Computed values

Calculations on an isolated slab with 6 metal-atom layers built from bulk P21/c ZrO2 in the (100) orientation (exchange of one O for 2 F on both faces, 2 per face per 28 Å² cell) with HSE06 on r2SCAN+rVV10 geometries (remark: this method missed its lab check; the k-mesh can miss a band edge) yield a mean bulk-based ionization potential (IP) of the top and bottom surfaces of 8.46 eV. Calculations on a freestanding HfO2 membrane with (010) faces and 8 cation layers, derived from the centrosymmetric Pbcn polymorph (indexed with a = 4.9 Å, b = 5.7 Å, c = 5.2 Å, no adsorbates) with one-shot HSE06 on r2SCAN+rVV10 orbitals and geometries (remark: not checked against measurements; the k-mesh can miss a band edge) yield an ionisation energy (mean of both faces) of 8.07 eV, an electron affinity averaged over both surfaces of 2.16 eV and a calculated bandgap (counting any surface states) of 5.91 eV. With r2SCAN+rVV10, we obtain for a free-standing (101) film of 3 cation layers cut from tetragonal (P42/nmc) Hf0.5Zr0.5O2 (indexed on a 3.6 × 3.6 × 5.2 Å cell, Hf and Zr in alternate planes, with 4 × (O replaced by 2 F) on each face per 45 Å² cell) (remark: not checked against measurements; the film left that phase as it relaxed, and what it became depends on the search; the phase may yet survive in DFT; the k-mesh can miss a band edge) an ionisation energy on the higher-vacuum-level side of 9.43 eV, an IP (surface with the lower vacuum level) of 8.53 eV, an electron affinity of the surface with the higher vacuum level of 4.87 eV, an electron affinity (E_vac − EC), lower-E_vac surface of 3.97 eV and a calculated bandgap (counting any surface states) of 4.56 eV. Calculations on a free-standing (100) film of 8 cation layers cut from body-centred tetragonal (P42/mnm) ZnO (indexed with a = 5.5 Å, b = 5.5 Å, c = 3.3 Å, no adsorbates) with r2SCAN+rVV10 (remark: not checked against measurements; the k-mesh can miss a band edge) yield an ionisation energy (mean of both faces) of 5.84 eV, an electron affinity averaged over both surfaces of 4.72 eV and a calculated bandgap (counting any surface states) of 1.12 eV. With r2SCAN+rVV10, we obtain for an isolated TiO2(112) slab of 8 cation layers cleaved from bulk anatase (I41/amd) (pristine surface) (remark: not checked against measurements; the k-mesh can miss a band edge) an ionisation energy (mean of both faces) of 8.16 eV, an electron affinity averaged over both surfaces of 5.53 eV and a calculated bandgap (counting any surface states) of 2.63 eV.